DFT results

Q: What does r2SCAN meta-GGA give for the Oᵢ[0] defect in CrF₅SZn (No. 1) (32-atom supercell)?
A: The total spin magnetic moment of the cell is 12 μB and the largest on-site spin moment is 2.541 μB.

Q: What does r2SCAN meta-GGA give for the V_{P}[0] defect (site 3 of 5) in ordered In₀.₄Al₀.₆P (No. 8) (30-atom supercell)?
A: The total spin magnetic moment of the cell is 0.999 μB and the largest on-site spin moment is 0.117 μB.